tetragonal V3GeSi5 (I4mm)
functional: MVS
density of states within about 0.2 eV of the Fermi level: 0.363 states/eV per atom

rhombohedral MoNi3Ag4 (R3m), constrained to the CoNi3Ag4 lattice
functional: DFT-PBEsol
magnetic moment: 0.10 μB per atom

tetragonal lithium tetrachlorogallate (I-4), at a pressure of 2 GPa
functional: HSE06+BSE
binding energy of the lowest direct exciton: 1.468 eV
energy of the lowest bright exciton: 4.743 eV
refractive index at 589 nm with excitons: 1.853

orthorhombic VSnO4 (Pmc2_1)
functional: CHGNet 0.3.0 (machine-learned potential)
remark: without LO-TO splitting
highest zone-center phonon: 619 cm⁻¹

orthorhombic Co13Fe3 (Amm2)
functional: MEAM (force field)
bulk modulus: 201 GPa

trigonal SnVS4 (P-3m1)
functional: HSE06+D3(BJ)
magnetic moment: 0.17 μB per atom

trigonal YScAu2Ge2 (P3m1)
functional: DFT-HSE06
calculated band gap: 0.00 eV

trigonal MgCdZn4Se6 (P3m1)
functional: GW (G0W0@HSE06)
calculated band gap: 2.44 eV